Task: estimate the HSE06 on r2SCAN geometries result for an In atom (bonded to 6 O; 3.91 Å from the defect) at an O vacancy (charge 0; the missing O was bonded to 1 In, 1 Ga and 1 Zn; nearest metals Ga at 1.5 Å, In at 1.9 Å, Zn at 2.5 Å, Ga at 3.4 Å and Zn at 3.5 Å) in a-InGaZnO (In:Ga:Zn = 2:1:1) (remark: such values missed their lab check, which had only other elements; a learned potential made the glass).
Answer: ¹¹⁵In C_Q 241 MHz

Task: estimate the transition-state theory on r2SCAN+rVV10 result for the reaction EtOH → OEt* + H* (by O-H scission; EtOH = ethanol) on amorphous HfO2 with 6.7 OH per nm² (1.19 nm² cell, gas at 10 Pa) (remark: this method missed its lab check on sticking probabilities; one patch of a glass that a learned potential made; the product can fall back, so it assumes a further step that takes 1 s; with estimated vibrations).
Answer: log10 of the net rate per site in s⁻¹ at 150 °C, ignoring competing reactions -1.2, log10 of the net rate per site in s⁻¹ at 250 °C, ignoring competing reactions -3.3, log10 of the net rate per site in s⁻¹ at 350 °C, ignoring competing reactions -4.9 and log10 of the net rate per site in s⁻¹ at 450 °C, ignoring competing reactions -6.1

Q: What does harmonic transition-state theory on rev-vdW-DF2 give for Al(CH₃)F* → Al(CH₃)* + F* on Rh(211) (remark: this method missed its lab check on barriers)?
A: The log10 kf(200 °C) in s⁻¹ is 5.3, the log10 kf(300 °C) in s⁻¹ is 6.7, the log10 kf(400 °C) in s⁻¹ is 7.6 and the log10 of the backward rate constant in site⁻¹ s⁻¹ at 300 °C and unit coverages is 9.7.

Q: What does r2SCAN+rVV10 give for a Pca2_1 ZrO₂ (010) slab in vacuum (6 cation layers) (polar c axis, coverage of 2 NH₃ per 27 Å² on each face) (remark: not checked against measurements)?
A: The E_surf (mean of both faces, relative to the crystal and free NH3 at 0 K) is 0.7 J/m2, the formation energy relative to monoclinic P21/c bulk and gas-phase NH₃ at 0 K is 238.3 meV per cation, the energy of the uncleaved crystal above the bulk monoclinic phase (space group P21/c) is 34.8 meV per cation and the mean NH₃ uptake energy per molecule, relative to the adsorbate-free film (negative if downhill) is -1.141 eV.

Q: What does r2SCAN + SOC give for LaNi₂Sn₂ [I4/mmm] (crystal structure from r2SCAN)?
A: The mean Fermi velocity vF is 5.25 ×10⁵ m/s.

Q: What does DD-PBE0 give for Cl on O's site in amorphous In-Ga-Zn oxide (In:Ga:Zn = 4:1:1) (mean over sites) (remark: a learned potential made the glass; not checked against measurements; the sites that gave a value needn't be typical)?
A: The reaction energy for filling the oxygen vacancy with ½Cl₂ (charge state +2 → +1, Fermi level at the CBM, negative if favorable) is -1.28 eV.

Task: estimate the PBEsol result for polar orthorhombic (Pca21) HfO₂ with Y on 6.25% of the cation sites and compensating vacancies on 1.56% of the O sites ((111) film, equibiaxial strain +2%, one SQS realization, cell contents Hf₃₀Y₂O₆₃) (remark: not checked against measurements).
Answer: calculated Eg (counting any defect levels) 3.5 eV

Task: estimate the LDA result for monoclinic (P21/c) ZrO2 with Er on 6.25% of the cation sites and compensating vacancies on 1.56% of the O sites (clamped to the polar phase's (001) plane at -2% biaxial strain, in its own lowest orientation, one quasi-random Zr30Er2O63 cell) (remark: not checked against measurements).
Answer: one third of the trace of the static dielectric tensor at fixed strain 18.2, static relative permittivity perpendicular to the film plane, strain held fixed, long axis along the normal and twofold axis lying in the plane 15.7, mean electronic dielectric constant 5.23, lowest principal static κ at fixed strain 15.6, median principal value of the static relative permittivity tensor, constant strain 18.9 and highest principal static relative permittivity at constant strain 20.0

Task: estimate the HSE06 result for Ge on Zn's site with added H near the interface of amorphous Al2O3 on amorphous InGaZn4O7 (2.3 Å into the amorphous InGaZn4O7 from interface 1) (remark: one site in one model; includes a wider rearrangement of the stack; not checked against measurements).
Answer: hydrogen binding energy with respect to interstitial H 6.9 Å into amorphous InGaZn₄O₇ (positive = bound), Fermi level at the conduction-band minimum of amorphous InGaZn₄O₇ -0.67 eV

Q: What does HSE06//r2SCAN+rVV10 give for the reaction OH(surface) + HCl(g) → Cl(surface) + H2O(g) on rearranged model of amorphous Al₂O₃ with OH termination in which chlorine replaces 1.8 OH groups per square nanometer (1.11 nm^2 surface supercell) (remark: not checked against measurements; a rebuilt layer, which a real surface needn't reach; one patch of a glass that a learned potential made)?
A: The mean energy change of the reaction on going from zero to this coverage is -0.34 eV and the average ΔE of reaction over the coverage range from 0.9 per nm² to the present coverage is -0.29 eV.

Task: estimate the transition-state theory on r2SCAN+rVV10 result for the reaction Si-OH + H2 → Si-H + H2O of one molecule with one Si-OH bond in amorphous SiO₂ with one OH group per six Si atoms (Si₃₆O₇₅H₆ model) (at one 1.6 Å bond selected for low product energy, attacked Si coordinated by 4 O, leaving O by 1 H and 1 Si, Si–O–H angle 118°) (remark: not checked against measurements; the glass is a bond-switching model; the highest of 2 saddles; no tunnelling or back reaction).
Answer: log₁₀(k0/s⁻¹) at 900 °C, with the zero-point term absorbed into the prefactor k0 8.4

Q: What does r2SCAN give for an O atom (bonded to 2 In and 2 Zn; 3.19 Å from the defect) at an O vacancy (charge 0; the missing O was bonded to 3 In and 2 Zn; nearest metals In at 1.5 Å, Zn at 2.2 Å, Zn at 2.3 Å, In at 2.6 Å and In at 2.6 Å) in a-In-Zn-O (cation ratio In:Zn = 1:5) (remark: such values missed their lab check; a learned potential made the glass)?
A: The ¹⁷O QCC (C_Q) is -2.46 MHz and the ηQ is 0.82.